{"formula": "Hf5SSe9", "sg": "P3m1", "case": "neutral Se vacancy (site 3 of 9), 45-atom cell, from the pure elements", "xc": "rVV10", "formation energy [eV]": 3.52}